Simulation summary

Calculations on GaScN₂ (Pna2₁) with hybrid DFT (HSE06) yield a least vertical distance from the electrons' band to the next, near its edge, in HSE06, up to 5 eV of 0.01 eV. Calculations on orthorhombic TiCaO₃ with hybrid DFT (HSE06) yield a least vertical distance from the electrons' band to the next, near its edge, in HSE06, up to 5 eV of 0.03 eV.